We ran HSE06 on nickel replacing zinc (site 1 of 3) in ordered Mg₀.₃₇₅Cd₀.₁₂₅Zn₀.₅O (C2) (site fraction 1/8) and found that its computed max. energy gap near E_F is 2.589 eV, its computed E_LUMO − E_HOMO is 2.589 eV, its cell spin magnetic moment is 2 μ_B and its highest spin moment of any atom is 1.739 μ_B.

When the (11-20) surface of LaY4Al2 (R-3m) (8.0 Å film) is calculated with r²SCAN+SOC, the near-Fermi-level density of states (DOS, window half-width ≈ 0.2 eV) is 1.242 states/eV per atom.

When a neutral C vacancy (site 1 of 2) in Zr4C3P (P63/mmc) (48-atom cell, from the pure elements) is calculated with HSE06 (remark: doubtful: it includes the strain energy of another functional's geometry), the energy of formation is 1.58 eV.

When a neutral N interstitial in Rh3Cu5 (R-3m) (32-atom cell, Rh-rich) is calculated with r²SCAN+D3(BJ)-ATM, the energy of formation is 0.56 eV.

We ran mTASK on the (001) surface plane of AgAs₂ (P2₁/c) (slab thickness = 11.6 Å) and found that its electron affinity χ is 4.49 eV.

When a neutral titanium vacancy in TiRhAl₅ (P4/mmm) (28-atom cell, chemical potentials of the pure elements) is calculated with LDA (remark: doubtful: it includes the strain energy of another functional's geometry), the energy of formation is 1.58 eV.

We ran SOGGA on indium replacing calcium in CaV₂O₅ (Pmmn) (site fraction 1/4) and found that its computed max. energy gap near E_F is 0.362 eV and its computed E_LUMO − E_HOMO is 0.000 eV.

When a two-dimensional (2D) nanosheet of Bi₂STeI₂ (Pm) (number of layers: 1) is calculated with LDA (remark: doubtful), the ionization energy is 6.34 eV.

When the (001) surface plane of CaAuAl₂ (Cmcm) (slab thickness = 14.0 Å) is calculated with PBEsol, the γ_surf is 1.44 J m⁻².

We ran vdW-DF2 on a neutral platinum vacancy in Pt₂Al₃ (P3̄m1) (45-atom supercell, Pt-rich conditions) and found that its energy of formation is 2.77 eV.

When MnNi₂Cu (I4/mmm) is calculated with PBEsol, the net spin moment is 0.96 μ_B/atom.

When Zr₄CoNi₃Bi₄ (P4̄3m) is calculated with MACE-MPA-0 (machine-learned potential), the formation enthalpy is -0.37 eV/atom.

We ran PBEsol on Nb5TaGe4 (P4/m) and found that its V/N is 16.3 Å^3/atom.

We ran PBEsol on the (010) surface plane of ordered ZnSe₀.₅Te₀.₅ (Cm) (slab thickness = 4.1 Å) and found that its ionization energy is 5.56 eV.

When a neutral Pb vacancy (next to 1 S and 5 Se) in Pb5SSe3Te (I4mm) (30-atom cell) is calculated with r²SCAN, the average outward displacement of the defect's nearest neighbors is 0.078 Å and the maximum host-atom displacement is 0.219 Å.

When the (110) surface of Cr4Fe5 (I4/mmm) (11.8 Å film) is calculated with PBEsol, the γ_surf is 3.38 J m⁻².